Simulation summary

Formula & Space group & System & Theory & Remark & Result \\
\hline
Li$_{8}$PbO$_{6}$ (octalithium plumbate) & R$\bar{3}$ & conduction electrons & r2SCAN + SOC & - & Seebeck coefficient at 300 K (doping 1e+18 per cm³) -454 μV/K; Seebeck coefficient at 300 K (doping 1e+19 per cm³) -260 μV/K; Seebeck coefficient at 300 K (doping 1e+20 per cm³) -98 μV/K; Seebeck coefficient at 300 K (doping 1e+21 per cm³) -25 μV/K \\
HfP2O6F2 & P-3m1 & holes & HSE06 + SOC & - & Seebeck coefficient at 300 K (doping 1e+18 per cm³) 648 μV/K; Seebeck coefficient at 300 K (doping 1e+19 per cm³) 450 μV/K; Seebeck coefficient at 300 K (doping 1e+20 per cm³) 254 μV/K; Seebeck coefficient at 300 K (doping 1e+21 per cm³) 75 μV/K \\
ordered ZnSnAs$_{0.5}$P$_{1.5}$ & C2 & conduction electrons & HSE06 + SOC & - & Seebeck coefficient at 300 K (doping 1e+18 per cm³) -200 μV/K; Seebeck coefficient at 300 K (doping 1e+19 per cm³) -66 μV/K; Seebeck coefficient at 300 K (doping 1e+20 per cm³) -87 μV/K \\
SeO2 & P212121 & holes & HSE06 + SOC & The holes are so heavy that they may hop rather than move in bands, which the calculation assumes & Seebeck coefficient at 300 K (doping 1e+18 per cm³) 809 μV/K; Seebeck coefficient at 300 K (doping 1e+19 per cm³) 611 μV/K; Seebeck coefficient at 300 K (doping 1e+20 per cm³) 412 μV/K; Seebeck coefficient at 300 K (doping 1e+21 per cm³) 213 μV/K \\
ZrSeS & P3m1 & electrons & r2SCAN + SOC & The undoped crystal's own electrons and holes change the coefficient by 10 μV/K or more up to 10¹⁹ per cm³ at 900 K, and the second set's often at heavier doping and lower temperature too. Those values hang on the gap, and on giving electrons and holes the same relaxation time. r2SCAN usually makes a gap too narrow. HSE06 gives these bands a gap of 1.19 eV & Seebeck coefficient at 300 K (doping 1e+18 per cm³) -591 μV/K; Seebeck coefficient at 300 K (doping 1e+19 per cm³) -394 μV/K; Seebeck coefficient at 300 K (doping 1e+20 per cm³) -207 μV/K; Seebeck coefficient at 300 K (doping 1e+21 per cm³) -80 μV/K \\
rock-salt NaCl & Fm-3m & holes & r2SCAN + SOC & - & Seebeck coefficient at 300 K (doping 1e+18 per cm³) 696 μV/K; Seebeck coefficient at 300 K (doping 1e+19 per cm³) 498 μV/K; Seebeck coefficient at 300 K (doping 1e+20 per cm³) 304 μV/K; Seebeck coefficient at 300 K (doping 1e+21 per cm³) 143 μV/K \\
SnHgAg$_{2}$Te$_{2}$S$_{2}$ & Fmm2 & holes & r2SCAN + SOC & The undoped crystal's own electrons and holes change the coefficient by 10 μV/K or more up to 10¹⁹ per cm³ at 300 K, up to 10²⁰ at 600 K and up to 10²⁰ at 900 K, and the second set's often at heavier doping and lower temperature too. Those values, of which some even have their sign reversed, hang on the overlap, and on giving electrons and holes the same relaxation time. r2SCAN can close a real gap. HSE06 gives these bands a gap of 0.29 eV & Seebeck coefficient at 300 K (doping 1e+18 per cm³) 16 μV/K; Seebeck coefficient at 300 K (doping 1e+19 per cm³) 135 μV/K; Seebeck coefficient at 300 K (doping 1e+20 per cm³) 185 μV/K; Seebeck coefficient at 300 K (doping 1e+21 per cm³) 56 μV/K \\
LaAs2P3 & P21/m & electrons & r2SCAN + SOC & The undoped crystal's own electrons and holes change the coefficient by 10 μV/K or more up to 10²⁰ per cm³ at 300 K, up to 10²⁰ at 600 K and up to 10²⁰ at 900 K, and the second set's often at heavier doping and lower temperature too. Those values, of which some even have their sign reversed, hang on the overlap, and on giving electrons and holes the same relaxation time. r2SCAN can close a real gap. HSE06 gives these bands a gap of 0.09 eV & Seebeck coefficient at 300 K (doping 1e+18 per cm³) 3 μV/K; Seebeck coefficient at 300 K (doping 1e+19 per cm³) -7 μV/K; Seebeck coefficient at 300 K (doping 1e+20 per cm³) -67 μV/K; Seebeck coefficient at 300 K (doping 1e+21 per cm³) -29 μV/K \\
BiNdBa$_{2}$O$_{6}$ & C2/m & holes & HSE06 hybrid DFT & - & Seebeck coefficient at 300 K (doping 1e+18 per cm³) 718 μV/K; Seebeck coefficient at 300 K (doping 1e+19 per cm³) 520 μV/K; Seebeck coefficient at 300 K (doping 1e+20 per cm³) 328 μV/K; Seebeck coefficient at 300 K (doping 1e+21 per cm³) 161 μV/K \\
C$_{12}$H$_{8}$FeN$_{10}$ & C2/m & holes & HSE06 + SOC & - & Seebeck coefficient at 300 K (doping 1e+18 per cm³) 729 μV/K; Seebeck coefficient at 300 K (doping 1e+19 per cm³) 531 μV/K; Seebeck coefficient at 300 K (doping 1e+20 per cm³) 332 μV/K; Seebeck coefficient at 300 K (doping 1e+21 per cm³) 132 μV/K \\
Ba2SrAl2As4 & C2/m & holes & HSE06 + SOC & - & Seebeck coefficient at 300 K (doping 1e+18 per cm³) 512 μV/K; Seebeck coefficient at 300 K (doping 1e+19 per cm³) 316 μV/K; Seebeck coefficient at 300 K (doping 1e+20 per cm³) 146 μV/K; Seebeck coefficient at 300 K (doping 1e+21 per cm³) 37 μV/K \\
Al$_{2}$CaSe$_{4}$ & Cccm & holes & r2SCAN + SOC & - & Seebeck coefficient at 300 K (doping 1e+18 per cm³) 582 μV/K; Seebeck coefficient at 300 K (doping 1e+19 per cm³) 386 μV/K; Seebeck coefficient at 300 K (doping 1e+20 per cm³) 204 μV/K; Seebeck coefficient at 300 K (doping 1e+21 per cm³) 66 μV/K \\
NdBi2O4I & P4/mmm & electrons & r2SCAN + SOC & - & Seebeck coefficient at 300 K (doping 1e+18 per cm³) -334 μV/K; Seebeck coefficient at 300 K (doping 1e+19 per cm³) -153 μV/K; Seebeck coefficient at 300 K (doping 1e+20 per cm³) -43 μV/K \\
Sn2As2Te5 & P-3m1 & holes & HSE06 + SOC & - & Seebeck coefficient at 300 K (doping 1e+18 per cm³) 341 μV/K; Seebeck coefficient at 300 K (doping 1e+19 per cm³) 269 μV/K; Seebeck coefficient at 300 K (doping 1e+20 per cm³) 104 μV/K; Seebeck coefficient at 300 K (doping 1e+21 per cm³) 35 μV/K \\
ScGe$_{2}$TaO$_{8}$ & I$\bar{4}$m2 & holes & r2SCAN + SOC & - & Seebeck coefficient at 300 K (doping 1e+18 per cm³) 690 μV/K; Seebeck coefficient at 300 K (doping 1e+19 per cm³) 492 μV/K; Seebeck coefficient at 300 K (doping 1e+20 per cm³) 299 μV/K; Seebeck coefficient at 300 K (doping 1e+21 per cm³) 143 μV/K \\
LaSnSbO6 & P312, no. 149 & electron transport & r2SCAN + SOC & - & Seebeck coefficient at 300 K (doping 1e+18 per cm³) -395 μV/K; Seebeck coefficient at 300 K (doping 1e+19 per cm³) -205 μV/K; Seebeck coefficient at 300 K (doping 1e+20 per cm³) -65 μV/K \\
Ga$_{2}$SrAs$_{2}$ & P2/m & conduction electrons & HSE06 + SOC & - & Seebeck coefficient at 300 K (doping 1e+18 per cm³) -265 μV/K; Seebeck coefficient at 300 K (doping 1e+19 per cm³) -108 μV/K; Seebeck coefficient at 300 K (doping 1e+20 per cm³) -88 μV/K; Seebeck coefficient at 300 K (doping 1e+21 per cm³) -42 μV/K \\
HfCaLi$_{2}$F$_{8}$ & I$\bar{4}$ & holes & r2SCAN + SOC & The holes are so heavy that they may hop rather than move in bands, which the calculation assumes & Seebeck coefficient at 300 K (doping 1e+18 per cm³) 839 μV/K; Seebeck coefficient at 300 K (doping 1e+19 per cm³) 641 μV/K; Seebeck coefficient at 300 K (doping 1e+20 per cm³) 442 μV/K; Seebeck coefficient at 300 K (doping 1e+21 per cm³) 245 μV/K \\
SnAg$_{2}$BaSe$_{2}$S$_{2}$ & C2 & holes & HSE06 + SOC & - & Seebeck coefficient at 300 K (doping 1e+18 per cm³) 385 μV/K; Seebeck coefficient at 300 K (doping 1e+19 per cm³) 196 μV/K; Seebeck coefficient at 300 K (doping 1e+20 per cm³) 61 μV/K \\
SnY$_{4}$Te$_{4}$ & C2/m & holes & HSE06 + SOC & - & Seebeck coefficient at 300 K (doping 1e+18 per cm³) -37 μV/K; Seebeck coefficient at 300 K (doping 1e+19 per cm³) -36 μV/K; Seebeck coefficient at 300 K (doping 1e+20 per cm³) 0 μV/K; Seebeck coefficient at 300 K (doping 1e+21 per cm³) 16 μV/K \\
GeSiO4 & I-4 & holes & r2SCAN + SOC & The holes are so heavy that they may hop rather than move in bands, which the calculation assumes & Seebeck coefficient at 300 K (doping 1e+18 per cm³) 881 μV/K; Seebeck coefficient at 300 K (doping 1e+19 per cm³) 683 μV/K; Seebeck coefficient at 300 K (doping 1e+20 per cm³) 484 μV/K; Seebeck coefficient at 300 K (doping 1e+21 per cm³) 286 μV/K \\
ScO$_{2}$ (scandium dioxide) & C2/m & conduction electrons & HSE06 + SOC & - & Seebeck coefficient at 300 K (doping 1e+18 per cm³) -671 μV/K; Seebeck coefficient at 300 K (doping 1e+19 per cm³) -473 μV/K; Seebeck coefficient at 300 K (doping 1e+20 per cm³) -277 μV/K; Seebeck coefficient at 300 K (doping 1e+21 per cm³) -99 μV/K \\
rhombohedral LaAlO3 & R-3c & holes & HSE06 + SOC & - & Seebeck coefficient at 300 K (doping 1e+18 per cm³) 732 μV/K; Seebeck coefficient at 300 K (doping 1e+19 per cm³) 534 μV/K; Seebeck coefficient at 300 K (doping 1e+20 per cm³) 338 μV/K; Seebeck coefficient at 300 K (doping 1e+21 per cm³) 161 μV/K \\
Bi$_{2}$Ca$_{4}$Te & I$\bar{4}$2d & holes & HSE06 + SOC & - & Seebeck coefficient at 300 K (doping 1e+18 per cm³) 317 μV/K; Seebeck coefficient at 300 K (doping 1e+19 per cm³) 154 μV/K; Seebeck coefficient at 300 K (doping 1e+20 per cm³) 65 μV/K \\
Bi2GeO5 & C2/c & holes & HSE06 + SOC & The holes are so heavy that they may hop rather than move in bands, which the calculation assumes & Seebeck coefficient at 300 K (doping 1e+18 per cm³) 750 μV/K; Seebeck coefficient at 300 K (doping 1e+19 per cm³) 552 μV/K; Seebeck coefficient at 300 K (doping 1e+20 per cm³) 354 μV/K; Seebeck coefficient at 300 K (doping 1e+21 per cm³) 157 μV/K \\
Te$_{2}$O$_{3}$F$_{2}$ & P$\bar{1}$ & holes & r2SCAN + SOC & - & Seebeck coefficient at 300 K (doping 1e+18 per cm³) 679 μV/K; Seebeck coefficient at 300 K (doping 1e+19 per cm³) 482 μV/K; Seebeck coefficient at 300 K (doping 1e+20 per cm³) 292 μV/K; Seebeck coefficient at 300 K (doping 1e+21 per cm³) 124 μV/K \\
La$_{4}$N$_{2}$Se$_{2}$S & C2/m & holes & r2SCAN + SOC & The undoped crystal's own electrons and holes change the coefficient by 10 μV/K or more up to 10¹⁸ per cm³ at 900 K, and the second set's often at heavier doping and lower temperature too. Those values hang on the gap, and on giving electrons and holes the same relaxation time. r2SCAN usually makes a gap too narrow. HSE06 gives these bands a gap of 1.62 eV & Seebeck coefficient at 300 K (doping 1e+18 per cm³) 481 μV/K; Seebeck coefficient at 300 K (doping 1e+19 per cm³) 286 μV/K; Seebeck coefficient at 300 K (doping 1e+20 per cm³) 118 μV/K; Seebeck coefficient at 300 K (doping 1e+21 per cm³) 42 μV/K \\
monoclinic rubidium dihydrogen phosphate & P2$_{1}$/m & holes & r2SCAN + SOC & The holes are so heavy that they may hop rather than move in bands, which the calculation assumes & Seebeck coefficient at 300 K (doping 1e+18 per cm³) 707 μV/K; Seebeck coefficient at 300 K (doping 1e+19 per cm³) 509 μV/K; Seebeck coefficient at 300 K (doping 1e+20 per cm³) 313 μV/K; Seebeck coefficient at 300 K (doping 1e+21 per cm³) 129 μV/K \\
IrAgS$_{2}$ & P2$_{1}$/m & conduction electrons & r2SCAN + SOC & The undoped crystal's own electrons and holes change the coefficient by 10 μV/K or more up to 10¹⁸ per cm³ at 900 K, and the second set's often at heavier doping and lower temperature too. Those values hang on the gap, and on giving electrons and holes the same relaxation time. r2SCAN usually makes a gap too narrow. HSE06 gives these bands a gap of 1.82 eV & Seebeck coefficient at 300 K (doping 1e+18 per cm³) -525 μV/K; Seebeck coefficient at 300 K (doping 1e+19 per cm³) -329 μV/K; Seebeck coefficient at 300 K (doping 1e+20 per cm³) -149 μV/K; Seebeck coefficient at 300 K (doping 1e+21 per cm³) -40 μV/K \\
MgAl2Te4 & I-4 & electrons & HSE06 + SOC & - & Seebeck coefficient at 300 K (doping 1e+18 per cm³) -515 μV/K; Seebeck coefficient at 300 K (doping 1e+19 per cm³) -320 μV/K; Seebeck coefficient at 300 K (doping 1e+20 per cm³) -146 μV/K; Seebeck coefficient at 300 K (doping 1e+21 per cm³) -55 μV/K \\
CaIn$_{2}$O$_{4}$ (calcium indate) & Cmcm & conduction electrons & r2SCAN + SOC & - & Seebeck coefficient at 300 K (doping 1e+18 per cm³) -324 μV/K; Seebeck coefficient at 300 K (doping 1e+19 per cm³) -144 μV/K; Seebeck coefficient at 300 K (doping 1e+20 per cm³) -38 μV/K \\
Ba5SrTe6 & C2/m & electrons & HSE06 + SOC & - & Seebeck coefficient at 300 K (doping 1e+18 per cm³) -484 μV/K; Seebeck coefficient at 300 K (doping 1e+19 per cm³) -289 μV/K; Seebeck coefficient at 300 K (doping 1e+20 per cm³) -116 μV/K; Seebeck coefficient at 300 K (doping 1e+21 per cm³) -25 μV/K \\